Computed values

VBaS3(110) (C2221), 11.4 Å slab; r²SCAN; E_surf 0.27 J/m2
WTa5C6 (C2/m); r²SCAN; shortest interatomic distance 2.194 angstrom
MoNbTa2C3 (R3m), manganese-for-tantalum substitution (3-fold site), 1-in-8 replacement; PBEsol; energy of substitution 0.79 eV
GaTa5Si2 (Fmmm), tin-for-gallium substitution, 1-in-4 replacement; r2SCAN+SOC (remark: doubtful: it includes the strain energy of another functional's geometry); energy of substitution 1.14 eV
Y4AgAl3 (P4/mmm); r2SCAN+SOC (remark: doubtful: it includes the strain energy of another functional's geometry); E_form -0.43 eV/atom
Al2Nb5TiC4 (P3m1), tin-for-niobium substitution (site 2 of 5), 1-in-20 replacement; SevenNet-0 (machine-learned potential); energy of substitution 3.01 eV
Ga2Ru2YB (P4/mmm), neutral antisite boron on the gallium sublattice, 24 atoms per supercell; OFR2; average DOS within approximately ±0.4 eV of the Fermi level 0.343 states/eV per atom
chalcopyrite AgGaS2 (I-42d), Ta substituting for Ga, 1 in 10; HSE06; computed maximum bandgap in the neighbourhood of the Fermi energy 2.049 eV; computed ε(lowest unoccupied) − ε(highest occupied) 0.205 eV [measured: undoped AgGaS2 (chalcopyrite, I-42d): band gap = 2.69 eV (300 K, direct)]